First-principles data

r2SCAN predicts that the Au_{i} defect in m-HfO2 (net spin 1 μB at charge 0 and 0 μB at charge -1) (remark: one charge is never the lowest (negative U); one vibration describes it poorly; such barriers missed their lab check, and real ones can be far lower) has a classical capture barrier from the configuration-coordinate curves (electron capture at charge 0) of 0.33 eV and a Marcus capture barrier (electron capture at charge 0) of 0.06 eV.
HSE06 gives the As_{N} defect in β-N4Si3 (P6_3/m, No. 176) (on the N site with 3 Si neighbours at a mean 1.73 Å, net spin 0 μB at charge +2 and 1 μB at charge +1) (remark: one charge is never the lowest (negative U); from an extrapolated curve; such barriers missed their lab check, and real ones can be far lower) a classical capture barrier from the configuration-coordinate curves (electron capture at charge +2) of 1.90 eV.
r2SCAN predicts that Cd on Ga's site next to Si on Ga's site in wurtzite GaN (P63mc) (net spin 1 μB at charge +1 and 0 μB at charge 0) (remark: one charge would lose its carrier to a band; depends on the cell's size; such barriers missed their lab check, and real ones can be far lower) has a classical capture barrier from the configuration-coordinate curves (hole capture at charge 0) of 0.13 eV and a Marcus capture barrier (hole capture at charge 0) of 0.13 eV.
HSE06 predicts that Al_{Si}-Au_{Si} in Si (net spin 1 μB at charge -1 and 0 μB at charge -2) (remark: from an extrapolated curve; such barriers missed their lab check, and real ones can be far lower) has a classical capture barrier from the configuration-coordinate curves (hole capture at charge -2) of 1.55 eV.